Simulation summary

| Compound | Symmetry | System | Functional | Remark | Electronic DOS in a window of about ±0.2 eV centered on the Fermi energy [states/eV per atom] |
|---|---|---|---|---|---|
| YAlGe | Cmcm, No. 63 | - | LDA+SOC | - | 0.279 |
| PtNiGe2 | Pmc21 | - | PBEsol | - | 0.294 |
| GeSb2Te4 | R-3m | +1% biaxial strain in the (0001) plane | LDA | doubtful | 0.350 |
| Ba₂TiTaO₆ | P4/mmm, No. 123 | - | r2SCAN | - | 0.227 |